Simulation summary

ωB97M-V//r2SCAN+rVV10 gives the reaction O-H* + Hf(NMe2)4 → O-Hf(NMe2)3* + HNMe2 (Hf(NMe2)4 = tetrakis(dimethylamido)hafnium) at a full inhibitor layer of trimethoxy(propyl)silane (bound by Si(nPr)(OMe)3 + H* → SiC5H13O2* + CH4O; 2.5 per nm²), less one molecule per cell, on amorphous HfO2 surface with an OH density of 6.7 nm⁻² (surface cell area 1.19 nm²) (remark: not checked against measurements; one patch of a glass that a learned potential made) a reaction energy with the products still adsorbed, referenced to the separated reactants of -1.07 eV and a net reaction energy with reactants and products at infinite separation of -0.54 eV.